Computed values

rhombohedral Co$_3$GaMn$_2$S$_8$ [No. 166] by MACE-MPA-0 (machine-learned potential) (remark: not the ground state) → V/N 16.5 Å^3/atom
Ti3VC3N [R3m] by r²SCAN+D3(BJ) → V/N 9.5 Å^3/atom